Computed values

[HSE06 + SOC] CuSbF6 (Fm-3m), negative charge carriers (e⁻): S (900 K, doping 1e+18 cm⁻³) = -171 μV K⁻¹, S (900 K, doping 1e+19 cm⁻³) = -183 μV K⁻¹, S (900 K, doping 1e+20 cm⁻³) = -165 μV K⁻¹
[r2SCAN meta-GGA] Na2AgF4 (P21/c): specific isochoric heat capacity c_v at T = 298 K = 0.678 J g⁻¹ K⁻¹
[r2SCAN meta-GGA] KYHP3O10 (P-1) (remark: without LO-TO splitting): ω_max(Γ) = 2764 cm⁻¹
[HSE06 + SOC] Ag2TiF6 (P-31m), hole transport (remark: The holes are so heavy that they may hop rather than move in bands, which the calculation assumes): S (600 K, doping 1e+18 cm⁻³) = 898 μV K⁻¹, S (600 K, doping 1e+19 cm⁻³) = 700 μV K⁻¹, S (600 K, doping 1e+20 cm⁻³) = 502 μV K⁻¹, S (600 K, doping 1e+21 cm⁻³) = 302 μV K⁻¹
[HSE06 + SOC] 3R-MoSeS (R3m), holes: maximum S²σ/τ at 300 K = 3.7 ×10¹⁰ W/(m K² s), maximum S²σ/τ at 600 K = 10 ×10¹⁰ W/(m K² s), maximum S²σ/τ at 900 K = 23 ×10¹⁰ W/(m K² s)
[r2SCAN + SOC] CdZnO2 (P-4m2), negative charge carriers (e⁻) (remark: The undoped crystal's own electrons and holes change the coefficient by 10 μV/K or more up to 10¹⁸ per cm³ at 600 K and up to 10¹⁹ at 900 K, and the second set's often at heavier doping and lower temperature too. Those values hang on the gap, and on giving electrons and holes the same relaxation time. r2SCAN usually makes a gap too narrow. HSE06 gives these bands a gap of 1.44 eV): S (900 K, doping 1e+18 cm⁻³) = -163 μV K⁻¹, S (900 K, doping 1e+19 cm⁻³) = -163 μV K⁻¹, S (900 K, doping 1e+20 cm⁻³) = -76 μV K⁻¹
[r2SCAN and HSE06] CoC4N6 (Pnnm): highest polar LO phonon frequency = 2340 cm⁻¹
[r2SCAN meta-GGA] FeAsP (Pmn21) (remark: signs depend on the cell's orientation): piezoelectric strain constant d15 = -1.9 pC/N, piezoelectric strain constant d24 = -0.1 pC/N, piezoelectric strain constant d31 = -0.5 pC/N, piezoelectric strain constant d32 = -0.1 pC/N, piezoelectric strain constant d33 = 0.0 pC/N